When the point defect O_P in BaAu2P4 in Fddd is calculated with r²SCAN with HSE06 band edges, the transition level ε(-/+) measured from the VBM is 0.44 eV and the transition level ε(-/+) measured down from the CBM is 0.24 eV.